crystal	symmetry	functional	volume-normalised absorption cross-section of a small spherical particle in water over 400–700 nm [μm²/μm³]	volume-normalised absorption cross-section of a small spherical particle in water over 700–1350 nm [μm²/μm³]
GaZn2Au4Mg	R-3m, No. 166	r²SCAN	9.4	2.5
GaZnPdCa	R3m, No. 160	r²SCAN	39	4.6
Fe3Nb2Ge	P6_3/mmc, No. 194	r²SCAN	12	4.2
PtPd2CaB	P4mm, No. 99	r²SCAN	16	5.4
Mg3Pd12Ag	P4/mmm	r²SCAN	18	4.6
Ga5Ag2	R-3m, No. 166	r²SCAN	4.6	1.1
AlZnCuNi	F-43m, No. 216	r²SCAN	21	4.1
InCo3B	Pm-3m, No. 221	r²SCAN	19	4.0